Calculated properties

[PET-OMAD-S (machine-learned potential)] Ag₃I₂ClBr₆ (space group C2/m): v_t (polycrystal) = 0.967 km/s, Debye temperature from elastic constants = 105.8 K
[PET-OMAD-S (machine-learned potential)] Hg2Zn3SeS3Te (space group Pm): v_t (polycrystal) = 1.805 km/s, Debye temperature from elastic constants = 209.5 K
[r²SCAN] Ca₂SrBaSb₂O (space group Imm2): v_t (polycrystal) = 2.362 km/s, Debye temperature from elastic constants = 250.8 K
[PET-OMAD-S+D3(BJ) (machine-learned potential)] Sr3In3Sn2GeH3 (space group R3): v_t (polycrystal) = 2.138 km/s, Debye temperature from elastic constants = 253.4 K
[EAM (force field)] Pt₃Pd₅W (space group Imm2): v_t (polycrystal) = 1.766 km/s, Debye temperature from elastic constants = 240.8 K
[MACE-MPA-0 (machine-learned potential)] Ta3VMn4Co8 (space group Pm-3m): v_t (polycrystal) = 2.239 km/s, Debye temperature from elastic constants = 320.2 K
[r²SCAN] Ba3SrCu2As2O2 (space group Pm): v_t (polycrystal) = 2.318 km/s, Debye temperature from elastic constants = 266.9 K
[GGA-PBEsol] ZnCd₃TeSe₃ (space group Cm): v_t (polycrystal) = 1.757 km/s, Debye temperature from elastic constants = 194.1 K
[PET-OMat-S (machine-learned potential)] Sr₈Te₃SeH₈ (space group C2/m): v_t (polycrystal) = 2.047 km/s, Debye temperature from elastic constants = 241.3 K
[SevenNet-l3i5 (machine-learned potential)] Cd₄Si₃GeP₄As₄ (space group P1): v_t (polycrystal) = 2.245 km/s, Debye temperature from elastic constants = 261.2 K
[MACE-MPA-0 (machine-learned potential)] Co₄Nb₃TiSi₄ (space group Pm): v_t (polycrystal) = 2.969 km/s, Debye temperature from elastic constants = 402.7 K
[PET-OMAD-S (machine-learned potential)] Pd5PtB4 (space group C2): v_t (polycrystal) = 2.608 km/s, Debye temperature from elastic constants = 384.3 K